DFT results

DFT-LDA run on Re2MoB (Cmcm), compare: mixture finished: LDA equilibrium volume = 12.21 Å3/atom, LDA-calculated formation enthalpy ΔHf at 0 K = -0.275 eV per atom
r²SCAN run on Ca7Cu8MgN8 (I-4m2) finished: density = 4.34 g/cm³, energy relative to competing phases = 25 meV/atom, cohesive energy Ec = 4.19 eV per atom
r2SCAN+rVV10 run on Bi3Sr6O (Cmc21), (110) slab finished: work function = 2.7 eV
r²SCAN run on Al4Rh5Cr31 (P4/mmm) finished: incompressibility = 124 GPa